Simulation summary

Task: estimate the PBEsol result for Zr3Ta3C4 (P-3m1, no. 164) (at 5 GPa).
Answer: a-axis lattice constant 3.167 Å, lattice parameter c 15.84 Å, density 10.43 g/cm^3, nearest-neighbor distance averaged over all atoms 2.193 Å and avg. 1NN shell distance (Zr site) 2.254 Å

Task: estimate the r2SCAN0 result for tetragonal lead titanate (P4mm, no. 99) (remark: doubtful: the step to a band edge, which was taken from another method's bands, may not hold here).
Answer: calculated Eg (direct) 4.606 eV

Q: What does CHGNet 0.3.0 (machine-learned potential) give for Ba3ZrTi2O9 (P4mm) (-1.2% biaxial strain in the (001) plane)?
A: The energy relative to the unstrained structure is 1.877 meV/atom and the average in-plane normal stress (+ tensile, − compressive) is -1.756 GPa.

Q: What does HSE06@PBE give for Mg3Se2S (Cmc21, no. 36) (under biaxial strain of +1% in the (010) plane)?
A: The calculated Eg (direct) is 3.795 eV.

Q: What does PET-MAD-S 1.6 (machine-learned potential) give for Na8InHg3Pb4 (P-6m2, no. 187) (under biaxial strain of +3% in the (0001) plane)?
A: The energy relative to the unstrained structure is 9.664 meV/atom and the average in-plane normal stress (+ tensile, − compressive) is 1.716 GPa.

Task: estimate the PBE result for Zn2ScAl3O8 (R-3m, no. 166) (remark: doubtful: it includes the strain energy of another functional's geometry).
Answer: formation energy per atom -2.8 eV per atom

Q: What does MACE-MPA-0 (machine-learned potential) give for PbSi7 (Pm, no. 6)?
A: The formation energy per atom is 0.2 eV per atom.

Q: What does PBEsol give for InGaN2 (P3m1) (+2.4% uniaxial strain along [0001])?
A: The average transverse strain is -0.577 %.

Q: What does PET-OMat-S (machine-learned potential) give for LaSbTe (P4/nmm) (-1.6% biaxial strain in the (110) plane)?
A: The energy relative to the unstrained structure is 6.397 meV/atom and the average in-plane normal stress (+ tensile, − compressive) is -2.132 GPa.

Task: estimate the LDA result for a sheet of SnO2.
Answer: ionization potential 8.7 eV

Task: estimate the PBE result for Co5Pt3Ni2 (P2/m, no. 10).
Answer: mean density of states in a window of roughly ±0.2 eV centred on EF 1.104 states/eV per atom, spin polarization near EF -65.11 % and maximum local spin moment 1.784 μB

Task: estimate the PBE+D3(BJ) result for InGaSSe (P3m1, no. 156) (under biaxial strain of -3% in the (0001) plane).
Answer: hole effective mass (harmonic mean over directions) 0.417 m₀, energy relative to the unstrained structure 15.77 meV/atom and average in-plane normal stress (+ tensile, − compressive) -3.361 GPa

Task: estimate the r2SCAN result for wurtzite GaP (P63mc) (+5.4% shear strain between [0001] and [11-20]).
Answer: energy relative to the unstrained structure 8.607 meV/atom and σ_shear 2.515 GPa

Task: estimate the PBE result for Cu2InGaSe4 (I-4, no. 82) (under biaxial strain of +0.75% in the (110) plane).
Answer: mean atomic volume 24 Å^3/atom

Q: What does PBE give for Mn4GaAlB4 (C2/m, no. 12) (under biaxial strain of +1% in the (010) plane)?
A: The mean atomic volume is 9 Å^3/atom.

Task: estimate the MS2 result for a 2D sheet of CuO (cupric oxide) (fixed SnO cell).
Answer: mean density of states in a window of roughly ±0.2 eV centred on EF 0.410 states/eV per atom